DFT results

compound; space group; theory; result
Pd6Cu5Si; Cmmm; r2SCAN; "plasma frequency 4.42 eV; rms band velocity at the Fermi level 6.79 ×10⁵ m/s; ρ0 × λ 18.1 ×10⁻¹⁶ Ω m²; lowest Drude plasma frequency 4.17 eV; ħω_p (max) 4.86 eV; resistivity scaling figure of merit ρλ for the best axis 14.9 ×10⁻¹⁶ Ω m²"
ScFe4Zn8; I4/mmm; r2SCAN; "plasma frequency 2.89 eV; rms band velocity at the Fermi level 2.79 ×10⁵ m/s; ρ0 × λ 17.8 ×10⁻¹⁶ Ω m²; lowest Drude plasma frequency 2.84 eV; ħω_p (max) 2.99 eV; resistivity scaling figure of merit ρλ for the best axis 16.0 ×10⁻¹⁶ Ω m²"
Y2Pd6Sb3; P-62m; r2SCAN; "plasma frequency 2.90 eV; rms band velocity at the Fermi level 4.04 ×10⁵ m/s; ρ0 × λ 24.9 ×10⁻¹⁶ Ω m²; lowest Drude plasma frequency 2.89 eV; ħω_p (max) 2.92 eV; resistivity scaling figure of merit ρλ for the best axis 23.3 ×10⁻¹⁶ Ω m²"
MnRhPdZn; F-43m; r2SCAN; "plasma frequency 4.04 eV; rms band velocity at the Fermi level 5.72 ×10⁵ m/s; ρ0 × λ 18.0 ×10⁻¹⁶ Ω m²"
Y5Ir2Au; I4/mcm; r2SCAN; "plasma frequency 2.07 eV; rms band velocity at the Fermi level 2.59 ×10⁵ m/s; ρ0 × λ 31.9 ×10⁻¹⁶ Ω m²; lowest Drude plasma frequency 1.87 eV; ħω_p (max) 2.17 eV; resistivity scaling figure of merit ρλ for the best axis 29.6 ×10⁻¹⁶ Ω m²"
Ir7Si; Fm-3m; r2SCAN; "plasma frequency 7.21 eV; rms band velocity at the Fermi level 6.81 ×10⁵ m/s; ρ0 × λ 7.02 ×10⁻¹⁶ Ω m²"
Mg3Au2Ga2; Cmmm; r2SCAN; "plasma frequency 7.66 eV; rms band velocity at the Fermi level 11.8 ×10⁵ m/s; ρ0 × λ 10.4 ×10⁻¹⁶ Ω m²; lowest Drude plasma frequency 7.42 eV; ħω_p (max) 8.02 eV; resistivity scaling figure of merit ρλ for the best axis 9.71 ×10⁻¹⁶ Ω m²"
MgNi2As2; C2/m; r2SCAN; "plasma frequency 4.63 eV; rms band velocity at the Fermi level 5.41 ×10⁵ m/s; ρ0 × λ 13.0 ×10⁻¹⁶ Ω m²; lowest Drude plasma frequency 3.97 eV; ħω_p (max) 5.30 eV; resistivity scaling figure of merit ρλ for the best axis 10.5 ×10⁻¹⁶ Ω m²"
CaGeSi; R-3m; r2SCAN; "plasma frequency 2.72 eV; rms band velocity at the Fermi level 6.42 ×10⁵ m/s; ρ0 × λ 44.3 ×10⁻¹⁶ Ω m²; lowest Drude plasma frequency 2.18 eV; ħω_p (max) 2.95 eV; resistivity scaling figure of merit ρλ for the best axis 35.3 ×10⁻¹⁶ Ω m²"
MnPd6Sn; P4/mmm; r2SCAN; "plasma frequency 4.46 eV; rms band velocity at the Fermi level 4.28 ×10⁵ m/s; ρ0 × λ 12.7 ×10⁻¹⁶ Ω m²; transport spin polarization 20 %"
CaZn5Al2; Immm; r2SCAN; "plasma frequency 5.80 eV; rms band velocity at the Fermi level 9.46 ×10⁵ m/s; ρ0 × λ 14.5 ×10⁻¹⁶ Ω m²; lowest Drude plasma frequency 5.01 eV; ħω_p (max) 6.55 eV; resistivity scaling figure of merit ρλ for the best axis 12.3 ×10⁻¹⁶ Ω m²"
Y3Ni7B2; R-3m; r2SCAN; "plasma frequency 3.01 eV; rms band velocity at the Fermi level 2.76 ×10⁵ m/s; ρ0 × λ 16.4 ×10⁻¹⁶ Ω m²; lowest Drude plasma frequency 2.74 eV; ħω_p (max) 3.50 eV; resistivity scaling figure of merit ρλ for the best axis 13.4 ×10⁻¹⁶ Ω m²"